First-principles data

Experiment gives PtSi (Pnma) a = 5.93 Å (oP8, on the paper's own axes) and a density of 12.394 g/cm³ (MnP type, X-ray density).
Q: What does PBE give for MnP-type platinum monosilicide?
A: The lattice constant a is 5.665 Å, the lattice constant b is 3.622 Å, the lattice constant c is 6.015 Å, the density is 12.01 g/cm³, the mean distance to the nearest neighbour is 2.444 Å and the shortest distance between two atoms is 2.444 Å.

Q: What does PBEsol give for ZnMgK$_2$F$_6$ [Fm-3m]?
A: The static dielectric constant is 8.2.

Q: What does PBEsol give for an As dopant on a S site (next to 4 Cd and 2 Sn) in SnCd$_3$S$_4$ [Cmmm] (x_As = 25%) (remark: doubtful: the average over energy may be far from the value at the Fermi level itself, and can even change the other way)?
A: The density of states within about 0.4 eV of the Fermi level is 0.181 states/eV per atom.

Q: What does SevenNet-l3i5 (machine-learned potential) give for a neutral missing Ge atom in NiCo$_3$GeSi$_3$ [R3] (32-atom supercell, referenced to the pure elements)?
A: The formation energy is 0.60 eV.